DFT results

LiAgIn2Te4 (I-4) by r²SCAN → volume 34 A^3/atom
MoGe (P2₁3) by r²SCAN (remark: doubtful) → electron-phonon coupling strength λ 1.198, mean free path l_e of conduction electrons at room temperature 1.271 nm
ScInS₂ (R3m) by HSE06 → calculated VBM–CBM gap 0.6 eV
Ta₂CoP (Amm2) by r²SCAN → volume 14 A^3/atom
Cd₃ZnSe₄ (R3m), at 4 GPa by HSEsol → calculated minimum direct energy gap 1.640 eV
RbHgBiBr6 (P312) by r2SCANh → calculated VBM–CBM gap 3.4 eV
Ga₄Te₃Se (Pm) by HSE06+D3(BJ) (remark: doubtful: it includes the strain energy of another functional's geometry) → mixing energy relative to GaSe and GaTe in the R3m structure 16.78 meV/atom
Sc₄InN₅ (Immm) by r2SCAN+D3(BJ) → volume 12 A^3/atom